## AlN(10-10) (clean surface), F atom (bonded to Al of the surface; the lower in binding energy of 2 such) of reacted MoF6 (split into F4Mo (on Al and N) and 2 × F (on Al)), coverage 1.08 per nm²
r2SCAN+rVV10 results
remark: other products may be lower
interatomic distance of the F-Al bond (adsorbate to substrate): 1.66 Å
height h above the top non-H atom of the adsorbate-free slab: 1.7 Å